Calculated properties

Formula & Space group & Case & Theory & Remark & Result \\
\hline
InGaZnO4 (IGZO) & P2/m & Hg replacing Ga, with its cations ordered, in its lowest form at each charge & HSE & not checked against measurements & V_rel (q = +1, EF = VBM) 11.4 Å3; relaxation volume in charge state +1 with the Fermi level at the conduction band minimum 15.1 Å3; strain derivative of the defect formation energy, dE_f/dε, for biaxial tension in the (001) plane, q = +1, EF at the VBM -112 meV/%; strain coefficient of the formation energy for uniaxial stress along [100], tension positive, charge state q = +1, EF = VBM -46 meV/% \\
SiOCH model surface of methylated a-SiO2 (2.8 Si-CH3/nm², 1.4 OH/nm²) & - & reaction O-[C4H12NSi]* + Ru(EtCp)(NC4H4) → O-Ru(NC4H4)* + [C4H12NSi]EtCp (Ru(EtCp)(NC4H4) = (ethylcyclopentadienyl)(pyrrolyl)ruthenium) at a full inhibitor layer of bis(dimethylamino)dimethylsilane (bound by SiMe2(NMe2)2 + H* → SiC4H12N* + C2H7N; 0.7 per nm²), 1.45 nm² cell & rev-vdW-DF2//r²SCAN+rVV10 & not checked against measurements; one patch of a glass that a learned potential made; the slab may have a lower form & reaction energy from the separated reactants to the adsorbed products 2.61 eV; ΔE_rxn (separated reactants → separated products) 3.67 eV \\